Calculated properties

amorphous InGaZnO4, Zn atom (bonded to 5 O; 3.54 Å from the defect) at an O vacancy holding one H (charge -1; as H on metal; the missing O was bonded to 1 In and 3 Zn; nearest metals In at 1.4 Å, Zn at 2.2 Å, Zn at 2.4 Å, Zn at 3.0 Å and In at 3.2 Å) / LAK on r2SCAN geometries (remark: such values missed their lab check; a learned potential made the glass; metals trap two of the electrons, and in HSE06 such forms are almost never as stable as charge +1; includes a lasting rearrangement of the glass; the sign means little, as η is near 1) / ⁶⁷Zn NMR quadrupolar coupling parameter C_Q -8.1 MHz
clean Ru(0001), reaction [C6H15O3Si]* + Ru(EtCp)2 → EtCp* + [C6H15O3Si]Ru(EtCp)* (Ru(EtCp)2 = bis(ethylcyclopentadienyl)ruthenium) at a full inhibitor layer of trimethoxy(propyl)silane (bound by Si(nPr)(OMe)3 → SiC6H15O3* + ½ H2; 1.9 per nm²), A = 1.57 nm² per cell / optB88-vdW//r2SCAN+rVV10 (remark: not checked against measurements) / E(adsorbed products) − E(separated reactants) 1.97 eV
amorphous SiO2 surface with an OH density of 4.1 nm⁻², reaction O-H* + MoCl5 → O-MoCl4* + HCl at a full inhibitor layer of trimethoxy(propyl)silane (bound by Si(nPr)(OMe)3 + H* → SiC5H13O2* + CH4O; 2.8 per nm²), 10 Pa gas pressure, 1.45 nm² cell / transition-state theory on r2SCAN+rVV10 (remark: not checked against measurements; a higher saddle may lie on the way; one patch of a glass that a learned potential made; the slab has a lower form; with estimated vibrations) / log10 A (s⁻¹), reaction from the adsorbed state, 400 °C 12.2 / log10 of the forward rate constant from the adsorbed state (s⁻¹) at 400 °C -9.7
baddeleyite-type HfO2, Ru on the Hf site, total magnetization (μB): 2 for q = +2, 3 for q = +1 / HISS (remark: a lower electronic state was found; such values missed their lab check) / PL FWHM (0 K, electron capture, initial charge +2) 0.58 eV
beta-Si3N4, Pd on the Si site / DD-RSH-CAM (remark: less sure for a partly filled d or f shell; a charge may not be stable; the carriers may be the host's own) / charge-state transition level (+1/+2) referenced to the VBM 0.08 eV / charge-state transition level (+1/+2) under the CBM 6.80 eV
amorphous TiO2 surface with an OH density of 4.1 nm⁻², reaction O-H* + Ru(tmm)(CO)3 → O-Ru(CO)3(tmm·H)* (Ru(tmm)(CO)3 = tricarbonyl(trimethylenemethane)ruthenium) at a full inhibitor layer of 3-hexyne (bound by hexyne + H* → C6H11*; 2.7 per nm²), 10 Pa gas pressure, 1.46 nm² cell / transition-state theory on HSE06-D3(BJ)//r2SCAN+rVV10 (remark: not checked against measurements; one patch of a glass that a learned potential made; with estimated vibrations) / Arrhenius parameter Ea for the rate constant from the adsorbed state at 250 °C 2.20 eV / log10 of the forward rate constant from the adsorbed state (s⁻¹) at 250 °C -8.4 / log10 of the rate constant of the reverse reaction in s⁻¹ at 250 °C 3.4 / log10(forward TOF / s⁻¹) at 250 °C, without the back reaction -18.0
surface dissociation step CH3CH(CH3)CH3* + * → CH3CH(CH2)CH3* + H* on Al/Ni-terminated NiAl(110) / RPBE//rev-vdW-DF2 (remark: not checked against measurements) / reaction energy relative to isolated adsorbed species, without coadsorbate interactions 1.06 eV
Ru at the Σ3 (111)[1-10] STGB of Mo (bcc), substitutional solute on the Mo site, 1.45 atoms nm⁻² / r2SCAN + Landauer transport (remark: this method missed its lab check on pure metals' clean boundaries; may not be converged) / additional specific resistance due to the solute 0.073 fΩ m² / specific resistance 0.859 fΩ m² / average reflection probability R 51.0 % / ballistic Landauer conductance per unit area 0.5931 ×10¹⁵ S/m²
clean W(110), reaction HfCp(OMe)3 → Hf(C5H5)(OMe)2* + OMe* (HfCp(OMe)3 = (cyclopentadienyl)trimethoxohafnium) at a full inhibitor layer of butanethiol (bound by BuSH → C4H9* + S* + ½ H2; 2.7 per nm²), 10 Pa gas pressure, 1.48 nm² cell / transition-state theory on optB88-vdW//r2SCAN+rVV10 (remark: not checked against measurements; no saddle was found; the inhibitors move aside, over an unknown barrier; the product can fall back, so it assumes a further step that takes 1 s; the products lie above the transition state; with estimated vibrations) / log10 of the site-normalized net reaction rate in s⁻¹ at 150 °C, with competing channels neglected -18.4 / log10 of the site-normalized net reaction rate in s⁻¹ at 250 °C, with competing channels neglected -18.6 / log10 of the site-normalized net reaction rate in s⁻¹ at 350 °C, with competing channels neglected -18.6